Simulation summary

RPBE run on Ge, Sn–N defect pair (Sn_Ge–N_Ge), at the measured lattice, charge +1, C3v symmetry finished: mean N–Ge distance over 3 neighbors of the defect N atom in a 64-site cell with one k-point = 2.107 Å